First-principles data

[r²SCAN] gamma-TiCu [P4/nmm], at 12 GPa: density of states N(E) averaged over approximately E_F ± 0.2 eV = 0.536 states/eV per atom, Fermi-surface average of v_F = 4.079 10⁵ m/s
[GGA-PBE] rhombohedral BaTi2ZrO6 [R32], at 6 GPa: density of states N(E) averaged over approximately E_F ± 0.2 eV = 0.477 states/eV per atom, spin polarization P close to the Fermi level = 48.64 %, largest atomic spin magnetic moment = 0.532 Bohr magnetons